First-principles data

Calculations on InSnSb in P3m1 (-1.5% uniaxial strain along [0001]) with WC (remark: doubtful) yield a mean Fermi velocity of 8.141 10⁵ m/s.